Simulation summary

crystal, symmetry, case, theory, remark, ionization potential [eV], experiment
SnPtS2Se2, No. 6, "atomically thin sheet, layer count 2", HSE06, doubtful, 6.56, -
CaHfO2F2, R3m, "(11-20) surface, 7.4 Å film", HSE06@PBE, -, 6.95, -
1T-tin(IV) selenide, No. 164, "atomically thin sheet, layer count 2", PBE, -, 5.74, -
(010) AlTaN2O surface, No. 9, film 9.2 angstroms in thickness, r²SCAN, -, 5.25, -
WS2, -, sheet, HSEsol, -, 6.13, -
MoSeTe, No. 160, "atomically thin sheet, layer count 3", PBE+D3(BJ), doubtful, 5.35, -
BiSb3S3Te3, No. 8, "atomically thin sheet, 1 ML", LDA, doubtful, 5.91, -
quartz (silicon dioxide), No. 154, "(0001) slab, film 5.5 angstroms in thickness", HSE06@PBE, -, 9.61, SiO2 (amorphous): ionisation energy = 9.4 eV
(100) GaB2As3 surface, No. 44, film 3.6 angstroms in thickness, PBE0@PBE, -, 6.07, -
CuZnSTe, R3m, "(11-20) surface, 7.6 Å film", PBEsol, -, 5.23, -
(11-20) La2IrAgSb2 surface, No. 160, film 7.1 angstroms in thickness, PBE, -, 3.62, -
(001) rock-salt lanthanum antimonide surface, No. 225, film 6.5 angstroms in thickness, r2SCAN+D4, -, 3.90, -
Hf2ZrS2Se4, -, atomically thin sheet, PW91, -, 5.72, -
CdMgO2, R-3m, "(10-10) surface, 5.4 Å film", r²SCAN, -, 4.09, -
SrZnPF, -, "(100)-cut slab, around 8 angstroms thick, outermost zinc swapped out for cadmium", PBE, -, 3.52, -
(11-20) PbSiGe2 surface, No. 160, film 4.2 angstroms in thickness, RPBE, -, 4.63, -
(11-20) ordered Ge0.75Si0.25 surface, No. 160, "hydrogen-terminated film, 7.9 Å thick", MS2, -, 4.74, -
ordered Hf0.5Ti0.5S3, No. 6, "atomically thin sheet, layer count 2", PBE+D3(BJ), doubtful, 5.78, -
GeSiO4, P21, "(001) surface, 21.1 Å film", PW91, -, 8.00, -
nickel monosulfide (NiS), No. 131, "(101) slab, film 8.5 angstroms in thickness", LDA, -, 5.29, -
SnGeSiN4, P21/m, "(010) surface, 7.9 Å film", PBE+D3(BJ), -, 5.64, -
Ge4H, -, "sheet, with Br for the outermost H", r²SCAN, -, 5.72, -
Ga2AlP3, P3m1, "(11-20) surface, 5.7 Å film", HSE06@PBE, -, 5.95, -
HfZrS3Se, Pm, "sheet, 1 layer", PBE0@PBE, -, 6.85, -
AgCl, -, "(110) film, about 10 Å thick", vdW-DF-cx, -, 5.37, -
(11-20) Li2ZnSi3 surface, No. 156, film 4.1 angstroms in thickness, PBEsol, -, 3.88, -
rock-salt ScN, Fm-3m, "(110) surface, 16.0 Å film", PBE, -, 3.32, -
strontium fluoride (SrF2), -, "(111)-cut slab, around 10 angstroms thick, outermost fluorine swapped out for chlorine", PBE+D3(BJ), -, 8.58, -
(010) YScN2 surface, No. 12, film 6.6 angstroms in thickness, LDA, -, 2.97, -
(100) YAl3N4 surface, No. 12, film 9.9 angstroms in thickness, PBE, -, 3.84, -
PtAsBr, No. 156, "atomically thin sheet, 1 ML", PBE, doubtful, 5.86, -
(11-20) Ga2AlAs2Sb surface, No. 156, film 10.3 angstroms in thickness, TPSS, -, 4.86, -